{"compound": "Ni12Bi8O37", "space_group": "P23", "method": "DFT-r2SCAN", "volume [Å³/atom]": 11.0}
{"compound": "SnLa2O4", "space_group": "I4/mmm", "method": "r2SCAN+rVV10", "volume [Å³/atom]": 16.1}